Computed values

According to Boltzmann transport at a constant relaxation time (r2SCAN's bands fitted to HSE06's, with spin-orbit coupling), cadmium polonide (CdPo) (F-43m) has a maximum p-type power factor at room temperature (τ = 10 fs) of 3.8 μW/(cm K²), a (S²σ)_max for hole doping along the highest-PF axis (CRTA, τ = 10 fs, T = 300 K) of 3.8 μW/(cm K²), a Seebeck coefficient α (no doping, 300 K) of -61 uV/K, a hole conductivity effective mass m*_c (p = 10²⁰ cm⁻³, T = 300 K) of 0.50 m₀, a p-type Seebeck coefficient S (CRTA, p = 10²⁰ cm⁻³, T = 300 K) of 80 uV/K and a ratio of the maximum p-type power factor along the best axis to the worst-axis power factor at the same carrier concentration and 300 K of 1.0.
At the Boltzmann transport at a constant relaxation time (r2SCAN's bands fitted to HSE06's, with spin-orbit coupling) level, bismuth copper telluride (BiCuTe2) (R3m) (temperature: 300, bands: hse06, doping: 20) shows a maximum p-type power factor at room temperature (τ = 10 fs) of 9.9 μW/(cm K²), a (S²σ)_max for hole doping along the highest-PF axis (CRTA, τ = 10 fs, T = 300 K) of 12.0 μW/(cm K²) and a ratio of the maximum p-type power factor along the best axis to the worst-axis power factor at the same carrier concentration and 300 K of 1.3.